First-principles data

gruzdevite (Cu₆Hg₃Sb₄S₁₂) was studied in DFT (r2SCAN), where its magnetization M equals 0.00 Bohr magnetons per atom. Within DFT (r2SCAN), La₂Al₃Si in #191 is found to have a magnetization M of 0.00 Bohr magnetons per atom.